hexagonal ordered Ba0.5Sr0.5MnO3 in No. 187, no spin / SCAN (remark: doubtful: it includes the strain energy of another functional's geometry) / energy relative to the ferromagnetic start: 1600 meV per Mn atom
rhombohedral Mn2BiSbO6 in No. 146, spins alternating (0001) planes / DFT (PBEsol) (remark: doubtful: it includes the strain energy of another functional's geometry) / energy relative to the ferromagnetic start: 101.4 meV per Mn atom
Mn2OS in R-3m, spins alternating (10-11) planes / LDA (VWN) (remark: doubtful: it includes the strain energy of another functional's geometry) / energy relative to the ferromagnetic start: -36.89 meV per Mn atom
CsRbMnCl4 in I4mm, spins alternating (101) planes / DFT (r2SCAN) (remark: doubtful: it includes the strain energy of another functional's geometry) / energy relative to the ferromagnetic start: -25.13 meV per Mn atom